First-principles data

Within transition-state theory on optB88-vdW//r²SCAN+rVV10, the reaction C4H10O3P* + H2 → BuPO3H2 + H* at a full inhibitor layer of butylphosphonic acid (bound by BuPO3H2 + OH* → PC4H10O3* + H2O; 3.4 per nm²) on amorphous MoO3 with 4.1 OH per nm² (a model of molybdenum's native oxide) (1.46 nm² cell, gas at 10 Pa) (remark: r2SCAN+rVV10 missed its lab check on layers' densities and losses; an upper limit; from a constrained structure, not a true saddle; one patch of a glass that a learned potential made; the reference surface relaxed to a lower form; with estimated vibrations) is found to have a lg(r_net / s⁻¹) per site, competing pathways excluded, T = 150 °C of -16.5, a lg(r_net / s⁻¹) per site, competing pathways excluded, T = 250 °C of -11.3, a lg(r_net / s⁻¹) per site, competing pathways excluded, T = 350 °C of -8.2 and a lg(r_net / s⁻¹) per site, competing pathways excluded, T = 450 °C of -6.2. Within transition-state theory on optB88-vdW//r²SCAN+rVV10, the reaction [C4H9S]* + Hf(MeCp)2Me2 → Me* + [C4H9S]Hf(MeCp)2Me (Hf(MeCp)2Me2 = dimethylbis(methylcyclopentadienyl)hafnium) at a full inhibitor layer of butanethiol (bound by BuSH → C4H9S* + ½ H2; 6.1 per nm²) on bare Cu(111) (1.48 nm² cell, gas at 10 Pa) (remark: not checked against measurements; a structure isn't fully relaxed; a surface atom is drawn up, over an unknown barrier; an inhibitor lifts off the surface, over an unknown barrier; from a constrained structure, not a true saddle; its electronic state is in doubt; the final products' energy is unknown; with estimated vibrations) is found to have a lg(r_net / s⁻¹) per site, competing pathways excluded, T = 150 °C of -34.9, a lg(r_net / s⁻¹) per site, competing pathways excluded, T = 250 °C of -28.7 and a lg(r_net / s⁻¹) per site, competing pathways excluded, T = 350 °C of -24.4. The reaction O-H* + Hf(NEtMe)4 → O-Hf(NEtMe)3* + HNEtMe (Hf(NEtMe)4 = tetrakis(ethylmethylamido)hafnium) on amorphous HfO2 with 6.7 OH per nm² (1.19 nm² cell, gas at 10 Pa) was studied in transition-state theory on rev-vdW-DF2//r²SCAN+rVV10 (remark: this method missed its lab check on sticking probabilities; an upper limit; crowded by its periodic images; includes a rearrangement of the surface; one patch of a glass that a learned potential made), where its lg(r_net / s⁻¹) per site, competing pathways excluded, T = 150 °C equals 4.1, its lg(r_net / s⁻¹) per site, competing pathways excluded, T = 250 °C equals 4.1, its lg(r_net / s⁻¹) per site, competing pathways excluded, T = 350 °C equals 4.0 and its lg(r_net / s⁻¹) per site, competing pathways excluded, T = 450 °C equals 3.9. Within transition-state theory on rev-vdW-DF2//r²SCAN+rVV10, the reaction Mo(PhEt)(PhEt·H)* + H2 → MoH(PhEt)* + PhEt·H2 on amorphous SiO2 (4.1 OH per nm²) after chemisorption of Mo(PhEt)2 as O-Mo(PhEt)(PhEt·H)* at O-H* sites, with no ligand released (1.45 nm² cell, gas at 10 Pa) (remark: not checked against measurements; a lower path may exist; one patch of a glass that a learned potential made; the precursor's own reaction is doubtful; the slab has a lower form) is found to have a lg(r_net / s⁻¹) per site, competing pathways excluded, T = 150 °C of -13.1. The reaction NiCp2 → Ni(C5H5)* + C5H5* (NiCp2 = bis(cyclopentadienyl)nickel) at a full inhibitor layer of butanethiol (bound by BuSH → C4H9S* + ½ H2; 5.6 per nm²) on clean (100)-oriented TiN surface (1.78 nm² cell, gas at 10 Pa) was studied in transition-state theory on optB88-vdW//r²SCAN+rVV10 (remark: not checked against measurements; from a constrained structure, not a true saddle; the final products' energy is unknown; the inhibitors move aside, over an unknown barrier; the reference layer relaxed to a lower form; with estimated vibrations), where its lg(r_net / s⁻¹) per site, competing pathways excluded, T = 150 °C equals -74.0, its lg(r_net / s⁻¹) per site, competing pathways excluded, T = 250 °C equals -59.8 and its lg(r_net / s⁻¹) per site, competing pathways excluded, T = 350 °C equals -50.1. Within transition-state theory on rev-vdW-DF2//r²SCAN+rVV10, the reaction Co(CO)3(NO) → Co(CO)2(NO)* + CO* at a full inhibitor layer of (dimethylamino)trimethylsilane (bound by SiMe3(NMe2) → SiC5H14N* + ½ H2; 1.9 per nm²) on bare Ru(0001) (1.57 nm² cell, gas at 10 Pa) (remark: not checked against measurements; from a constrained structure, not a true saddle; the inhibitors move aside, over an unknown barrier; the top may be a constrained point on the way into the layer; with estimated vibrations) is found to have a lg(r_net / s⁻¹) per site, competing pathways excluded, T = 150 °C of -5.9, a lg(r_net / s⁻¹) per site, competing pathways excluded, T = 250 °C of -5.2 and a lg(r_net / s⁻¹) per site, competing pathways excluded, T = 350 °C of -4.7. Within transition-state theory on ωB97M-V//r²SCAN+rVV10, the reaction N-H* + Hf(NMe2)4 → N-Hf(NMe2)3* + HNMe2 (Hf(NMe2)4 = tetrakis(dimethylamido)hafnium) at a full inhibitor layer of benzoic acid (bound by PhCOOH + NH2* → C7H5O2* + NH3; 4.3 per nm²), less one molecule per cell, on amorphous Si3N4 with 4.3 NH2 and 4.3 NH per 100 Å² of surface (1.16 nm² cell, gas at 10 Pa) (remark: not checked against measurements; a higher saddle may lie on the way; its edge-sharing tetrahedra may be unusually reactive; one patch of a glass that a learned potential made; the slab has a lower form; with estimated vibrations) is found to have a lg(r_net / s⁻¹) per site, competing pathways excluded, T = 150 °C of -37.8, a lg(r_net / s⁻¹) per site, competing pathways excluded, T = 250 °C of -31.9 and a lg(r_net / s⁻¹) per site, competing pathways excluded, T = 350 °C of -27.8. The reaction Ru(EtCp)2 → C14H17Ru* + H* (by C-H scission, and then H2O leaves to the gas; Ru(EtCp)2 = bis(ethylcyclopentadienyl)ruthenium) at a full inhibitor layer of 3-hexyne (bound by hexyne + H* → C6H11*; 2.8 per nm²), less one molecule per cell, on Cu2O(100) with 5.6 bridging OH per 100 Å² (model for the native oxide on copper) (1.43 nm² cell, gas at 10 Pa) was studied in transition-state theory on r²SCAN+rVV10 (remark: not checked against measurements; with estimated vibrations), where its lg(r_net / s⁻¹) per site, competing pathways excluded, T = 150 °C equals -6.9, its lg(r_net / s⁻¹) per site, competing pathways excluded, T = 250 °C equals -5.8 and its lg(r_net / s⁻¹) per site, competing pathways excluded, T = 350 °C equals -5.0. The reaction W-[C4H11Si]* + HfCl4 → W-HfCl3* + [C4H11Si]Cl at a full inhibitor layer of butylsilane (bound by SiH3(nBu) → SiC4H11* + ½ H2; 4.7 per nm²) on clean (110) facet of W (1.48 nm² cell, gas at 10 Pa) was studied in transition-state theory on rev-vdW-DF2//r²SCAN+rVV10 (remark: not checked against measurements; from a constrained structure, not a true saddle; the final products' energy is unknown; with estimated vibrations), where its lg(r_net / s⁻¹) per site, competing pathways excluded, T = 150 °C equals -33.9, its lg(r_net / s⁻¹) per site, competing pathways excluded, T = 250 °C equals -27.7 and its lg(r_net / s⁻¹) per site, competing pathways excluded, T = 350 °C equals -23.4. Within transition-state theory on rev-vdW-DF2//r²SCAN+rVV10, the reaction C3H10NSi* → CH3* + C2H7NSi* at a full inhibitor layer of hexamethyldisilazane (bound by SiMe3(NHSiMe3) → SiC3H10N* + SiC3H9*; 1.3 per nm²) on bare Mo(110) (1.54 nm² cell) (remark: r2SCAN+rVV10 missed its lab check on layers' densities and losses; faster ways of decomposing weren't searched; the product can fall back, so it assumes a further step that takes 1 s; the products may lie far above their lowest places; with estimated vibrations) is found to have a lg(r_net / s⁻¹) per site, competing pathways excluded, T = 150 °C of 3.0, a lg(r_net / s⁻¹) per site, competing pathways excluded, T = 250 °C of 4.4, a lg(r_net / s⁻¹) per site, competing pathways excluded, T = 350 °C of 3.7 and a lg(r_net / s⁻¹) per site, competing pathways excluded, T = 450 °C of 3.1. The reaction O-[C6H11]* + HfCl4 → O-HfCl3* + [C6H11]Cl at a full inhibitor layer of 3-hexyne (bound by hexyne + H* → C6H11*; 2.8 per nm²) on wz-CoO(0001) with 5.7 bridging OH nm⁻², as a model of the native oxide on cobalt (1.40 nm² cell, gas at 10 Pa) was studied in transition-state theory on optB88-vdW//r²SCAN+rVV10 (remark: not checked against measurements; from a constrained structure, not a true saddle; the final products' energy is unknown; this method nearly closes the oxide's gap; with estimated vibrations), where its lg(r_net / s⁻¹) per site, competing pathways excluded, T = 150 °C equals -30.8, its lg(r_net / s⁻¹) per site, competing pathways excluded, T = 250 °C equals -25.1 and its lg(r_net / s⁻¹) per site, competing pathways excluded, T = 350 °C equals -21.2. The reaction Ru(cymene)(chd·H)* + H2 → RuH(cymene)(chd·H)* + H* (with that H on an atom that held the fragment) on hydroxylated monoclinic ZrO2(-111), with 4.5 bridging OH per nm², carrying the product of O-H* + Ru(cymene)(chd) → O-Ru(cymene)(chd·H)* (1.33 nm² cell, gas at 10 Pa) was studied in transition-state theory on ωB97M-V//r²SCAN+rVV10 (remark: not checked against measurements; a lower path may exist; the product can fall back, so it assumes a further step that takes 1 s; with estimated vibrations), where its lg(r_net / s⁻¹) per site, competing pathways excluded, T = 150 °C equals -9.4, its lg(r_net / s⁻¹) per site, competing pathways excluded, T = 250 °C equals -9.6, its lg(r_net / s⁻¹) per site, competing pathways excluded, T = 350 °C equals -9.8 and its lg(r_net / s⁻¹) per site, competing pathways excluded, T = 450 °C equals -9.9.